According to transition-state theory on optB88-vdW//r²SCAN+rVV10, (1,3-cyclohexadiene)(p-cymene)ruthenium adsorbed on a full inhibitor layer of (dimethylamino)trimethylsilane (bound by SiMe3(NMe2) + H* → SiC3H9* + C2H7N; 2.8 per nm²) on amorphous SiO2 surface bearing 4.1 OH groups per nm² (lateral cell area 1.45 nm², under 10 Pa of gas) (remark: not checked against measurements; one patch of a glass that a learned potential made; the slab has a lower form; with estimated vibrations) has a log10 of the equilibrium fractional coverage by the intact molecule at 250 °C, ignoring reactions of -6.4.